| formula | method | remark | segregation energy from the same defect in bulk MoSi2 (negative if bound) [eV] |
|---|---|---|---|
| diffusion of the pair of substitutional Ta and a vacancy on Si sites along the (112)[1-10] symmetric tilt grain boundary in C11b MoSi2 | r²SCAN | not checked against measurements | -2.76 |